Calculated properties

HSE06 predicts that the (001) surface plane of aragonite calcium carbonate (space group Pnma) (4.0 Å film) has a calculated band gap of 5.4 eV.
r2SCAN gives a neutral selenium vacancy defect in a sheet of Ta$_5$Se$_2$ (28-atom cell) (remark: doubtful) a work function of 3.9 eV.
HSE06 predicts that the (110) surface plane of Hf$_5$Rh$_4$Cu (space group P4/mmm) (6.9 Å film) has a density of states within about 0.2 eV of the Fermi level of 0.415 states/eV per atom.
rev-vdW-DF2 gives a magnesium atom occupying an aluminum lattice site in CdAl$_2$Te$_4$ (space group P-42m) (1 in 8) (remark: doubtful: it includes the strain energy of another functional's geometry) a substitution energy of 0.0 eV.
LDA predicts that the (001) surface plane of ZrMnGe (space group I4/mmm) (13.5 Å film) (remark: doubtful: it includes the strain energy of another functional's geometry) has a surface energy of 1.5 J/m2.
WC predicts that the (001) surface of PbTe2 (space group Pa-3) (7.6 Å film) has a calculated band gap of 0.8 eV.
mBEEF gives YbGd$_2$In$_3$ (space group P-3m1) (remark: 4f levels left out) a calculated band gap of 0.0 eV.
HSE06 gives the (11-20) surface plane of Mg$_4$RhPd$_2$Au (space group R-3m) (6.7 Å film) a calculated band gap of 0.0 eV.
HISS predicts that a neutral Ge vacancy in a sheet of Ge6SnSe8 (30-atom cell) has a calculated widest gap near the Fermi level of 1.289 eV and a calculated gap between filled and empty levels of 1.289 eV.
MS-PBEl predicts that Hf$_2$Ir$_5$Pt (space group Pbam) has a density of states within about 0.4 eV of the Fermi level of 0.585 states/eV per atom.
r2SCAN+SOC gives a cadmium atom occupying a zinc lattice site in Cu$_6$Zn (space group R-3) (1 in 4) (remark: doubtful: it includes the strain energy of another functional's geometry) a substitution energy of 0.7 eV.
r2SCAN gives a neutral strontium vacancy defect in SrPbCdO$_2$Cl$_2$ (space group Cm) (28-atom cell) a mean outward shift of the defect site's first shell of neighbours of 0.217 Å and a largest shift of a host atom of 0.260 Å.
PBEsol gives the (001) surface plane of foordite tin niobate (11.1 Å film) an electron affinity of 4.6 eV.
HSE06 gives RhSn$_2$ (space group Fm-3m) a density of states within about 0.4 eV of the Fermi level of 0.313 states/eV per atom.
PBEsol predicts that a scandium atom occupying a hafnium lattice site in HfTa$_3$C$_2$ (space group P-3m1) (1 in 6) has a density of states within about 0.4 eV of the Fermi level of 0.562 states/eV per atom.
HISS gives an yttrium atom occupying a niobium lattice site in Cr3Si-type triniobium aluminide (1 in 24) a density of states within about 0.4 eV of the Fermi level of 0.738 states/eV per atom.
r2SCAN+SOC gives the (010) surface plane of BaPd$_2$Al$_5$ (space group Immm) (18.3 Å film) (remark: doubtful: it includes the strain energy of another functional's geometry) a surface energy of 1.2 J/m2.
SevenNet-l3i5 (machine-learned potential) predicts that ordered Mo$_{0.5}$W$_{1.5}$S$_3$ (space group Pm) has a formation energy of -0.6 eV/atom.
r2SCAN predicts that the (101) surface of Ta4VMn5 (space group P4/mmm) (5.9 Å film) has a surface energy of 3.7 J/m2.
LDA gives Hf$_5$MoSi$_4$ (space group P4/m) a density of states within about 0.4 eV of the Fermi level of 0.473 states/eV per atom.
PBEsol predicts that a copper atom occupying a cobalt lattice site in FrCoF$_3$ (space group P6$_3$/mmc) (1 in 6) (remark: doubtful: the cell's symmetry or starting geometry may have kept it from a lower structure) has a largest spin moment on one atom of 2.660 μB.
r2SCAN+SOC gives a neutral Ga vacancy (site 3 of 6) in Ga6NAs4Sb (space group Cm) (36-atom cell) a density of states within about 0.4 eV of the Fermi level of 0.113 states/eV per atom.
PET-MAD-S 1.6+D3(BJ) (machine-learned potential) predicts that SbSe2 (space group P-1) has a volume of 28 Å³/atom.
LDA gives a neutral zirconium self-interstitial in Sc$_3$Zr$_3$MnAs$_2$ (space group P31m) (27-atom cell) a density of states within about 0.4 eV of the Fermi level of 0.950 states/eV per atom.
HISS gives the (10-10) surface of Pt2Pd7 (space group P-62m) (13.1 Å film) (remark: doubtful: it includes the strain energy of another functional's geometry) a surface energy of 1.4 J/m2.
HSE06 predicts that a nanosheet of nickel dioxide has an ionization energy of 9.9 eV.
rVV10 predicts that a nanosheet of GaAl$_3$N$_3$Sb (space group P3m1) (2 layers) (remark: doubtful: the differences between the cells may be largely numerical noise or rounding) has a work function of 4.7 eV.
PBEsol gives a neutral copper vacancy defect in K$_3$CuC$_4$N$_4$ (space group R3c) (48-atom cell) a mean outward shift of the defect site's first shell of neighbours of 0.576 Å and a largest shift of a host atom of 1.060 Å.
PBEsol predicts that a neutral Ag vacancy in Ag2CdGeS4 (space group I-42m) (32-atom cell, from the pure elements) has a formation energy of 0.8 eV.
HISS predicts that a film with its surfaces parallel to the (001) planes of Co$_2$Pt (about 11 Å thick, with Fe for the outermost Co) has a calculated band gap of 0.0 eV.
r2SCAN gives a neutral calcium vacancy defect in a sheet of CaPS$_3$ (40-atom cell) a net spin moment of the cell of 2 μB and a largest spin moment on one atom of 0.208 μB.
SOGGA gives the (100) surface plane of BaSrMg$_2$Bi$_4$ (space group I4mm) (11.6 Å film) (remark: doubtful: it includes the strain energy of another functional's geometry) a surface energy of 0.7 J/m2.